First-principles data

When the (22$\bar{4}$3) symmetric tilt grain boundary about the [1$\bar{1}$00] axis in hcp Re is calculated with r2SCAN, the closest Re-Re approach is 2.46 Å.